First-principles data

[rev-vdW-DF2//r2SCAN+rVV10] clean InAs (111)B substrate with the (2×2) surface structure, reaction As4(g) → As4* (adsorption of a growth species), surface cell area 1.92 nm² (remark: not checked against measurements): E_ad (< 0 for a bound adsorbate) = -0.53 eV
[HSE06 on r2SCAN+rVV10 geometries] lithium- and silicon-codoped wurtzite AlN, with 12.5% and 25% of cation sites occupied, respectively, stress-free, single Al30Si12Li6N48 special quasirandom structure, lowest-barrier path found without constraints for polarization reversal in 48 formula units: theoretical bandgap (at the transition state) = 3.57 eV
[LAK on r2SCAN geometries] amorphous In-Zn-O with In:Zn = 1:5, Zn atom (bonded to 4 O; 2.55 Å from the defect) at interstitial H (charge +1; as a hydroxyl; nearest metals Zn at 2.4 Å, Zn at 2.5 Å, Zn at 2.5 Å, Zn at 2.6 Å and Zn at 2.6 Å) (remark: such values missed their lab check; a learned potential made the glass; includes a lasting rearrangement of the glass): ⁶⁷Zn quadrupolar coupling constant C_Q = 27.3 MHz
[HSE06 hybrid DFT] Si_Al near the a-Al2O3/a-InGaZnO4 interface, a-Al2O3 side of interface 1, d = 0.9 Å (remark: one site in one model; shallow levels aren't counted): most stable charge state over the full E_F range of the a-InGaZnO4 bandgap = 1 e